With PBEsol on r²SCAN+rVV10 geometries, we obtain for a shorted MIM capacitor with a wurtzite Al<sub>0.67</sub>Sc<sub>0.33</sub>N(0001) dielectric and Mo(110) electrodes (8 cation planes thick, ordered alloy with zigzag chains of the rarer cation, bcc Mo strained to fit the film, abrupt single-domain model, with Al in place of the metal of the electrode's first plane at its top interface, at the top electrode) (remark: the same calculation in r2SCAN+rVV10 missed its lab check; an electrode reconstructed; includes any change in the interface's bonding) a change in the electron barrier on polarization switching (pointing away from the electrode minus toward it) of -0.58 eV.